Simulation summary

With r²SCAN, we obtain for a near-interface O vacancy in a-SiO₂/β-Ga₂O₃(2̄01) (5.1 Å into the amorphous SiO2 from interface 1, total charge 0, reaction: Si-Si + H2O → Si-OH + H-Si) (remark: one path at one site in one model; an end point may not be fully relaxed; the path dips below its end; not checked against measurements) a relative energy of the final state (zero: separated neutral site and H₂O gas molecule) of -1.18 eV.